DFT results

We ran r2SCAN + SOC on mobile holes (h⁺) in SnZrBa2O6 (space group Fm-3m) and found that its Seebeck coefficient at 300 K (doping 1e+18 per cm³) is 741 μV/K, its Seebeck coefficient at 300 K (doping 1e+19 per cm³) is 542 μV/K, its Seebeck coefficient at 300 K (doping 1e+20 per cm³) is 346 μV/K and its Seebeck coefficient at 300 K (doping 1e+21 per cm³) is 160 μV/K.
We ran r2SCAN + SOC on conduction-band electrons in barium selenite (BaSeO3) (space group P21/m) and found that its Seebeck coefficient at 300 K (doping 1e+18 per cm³) is -597 μV/K, its Seebeck coefficient at 300 K (doping 1e+19 per cm³) is -400 μV/K, its Seebeck coefficient at 300 K (doping 1e+20 per cm³) is -215 μV/K and its Seebeck coefficient at 300 K (doping 1e+21 per cm³) is -84 μV/K.
When holes in Mg2Cd2Te3Se (space group C2) is calculated with r2SCAN + SOC, the Seebeck coefficient at 300 K (doping 1e+18 per cm³) is 490 μV/K, the Seebeck coefficient at 300 K (doping 1e+19 per cm³) is 300 μV/K, the Seebeck coefficient at 300 K (doping 1e+20 per cm³) is 146 μV/K and the Seebeck coefficient at 300 K (doping 1e+21 per cm³) is 48 μV/K.
We ran HSE06 + SOC on mobile holes (h⁺) in IrBiCa2O8 (space group Cmmm) and found that its Seebeck coefficient at 300 K (doping 1e+18 per cm³) is 669 μV/K, its Seebeck coefficient at 300 K (doping 1e+19 per cm³) is 471 μV/K, its Seebeck coefficient at 300 K (doping 1e+20 per cm³) is 275 μV/K and its Seebeck coefficient at 300 K (doping 1e+21 per cm³) is 95 μV/K.
We ran r2SCAN + SOC on mobile holes (h⁺) in AgYBaTe3 (space group Cmcm) (remark: The undoped crystal's own electrons and holes change the coefficient by 10 μV/K or more up to 10¹⁸ per cm³ at 900 K, and the second set's often at heavier doping and lower temperature too. Those values hang on the gap, and on giving electrons and holes the same relaxation time. r2SCAN usually makes a gap too narrow. HSE06 gives these bands a gap of 1.09 eV) and found that its Seebeck coefficient at 300 K (doping 1e+18 per cm³) is 370 μV/K, its Seebeck coefficient at 300 K (doping 1e+19 per cm³) is 188 μV/K, its Seebeck coefficient at 300 K (doping 1e+20 per cm³) is 82 μV/K and its Seebeck coefficient at 300 K (doping 1e+21 per cm³) is 23 μV/K.
When mobile holes (h⁺) in terbium orthophosphate (TbPO4) (space group I41/amd) is calculated with r2SCAN + SOC, the Seebeck coefficient at 300 K (doping 1e+18 per cm³) is 683 μV/K, the Seebeck coefficient at 300 K (doping 1e+19 per cm³) is 486 μV/K, the Seebeck coefficient at 300 K (doping 1e+20 per cm³) is 292 μV/K and the Seebeck coefficient at 300 K (doping 1e+21 per cm³) is 144 μV/K.
When mobile holes (h⁺) in α-beryllium sulphate is calculated with r2SCAN + SOC (remark: The holes are so heavy that they may hop rather than move in bands, which the calculation assumes), the Seebeck coefficient at 300 K (doping 1e+18 per cm³) is 854 μV/K, the Seebeck coefficient at 300 K (doping 1e+19 per cm³) is 655 μV/K, the Seebeck coefficient at 300 K (doping 1e+20 per cm³) is 457 μV/K and the Seebeck coefficient at 300 K (doping 1e+21 per cm³) is 261 μV/K.
When mobile holes (h⁺) in ZnCdMg2O4 (space group I-42m) is calculated with r2SCAN + SOC, the Seebeck coefficient at 300 K (doping 1e+18 per cm³) is 680 μV/K, the Seebeck coefficient at 300 K (doping 1e+19 per cm³) is 482 μV/K, the Seebeck coefficient at 300 K (doping 1e+20 per cm³) is 288 μV/K and the Seebeck coefficient at 300 K (doping 1e+21 per cm³) is 124 μV/K.